Simulation summary

formula; symmetry; system; functional; result
MgBeSi2As4; I-4; -; r2SCAN; "centre of the most intense infrared absorption band 437 1/cm; intensity of the strongest infrared line 992 km/mol; IR intensity summed over all modes 2474 km/mol; highest polar longitudinal optical phonon frequency 482 1/cm"
Sr6N2Te3; R-3c; at 600 K; r2SCAN+rVV10; "lattice thermal conductivity 0.91 W m-1 K-1; kL (no isotope scattering) 0.91 W m-1 K-1; lattice thermal conductivity of a polycrystal with 100 nm grains 0.80 W m-1 K-1; lattice contribution to the thermal diffusivity 0.64 mm²/s; heat capacity at constant volume (Cv) 1.41 MJ/(m³ K); heat-capacity-weighted relative anharmonic linewidth (% of phonon frequency) 6.0"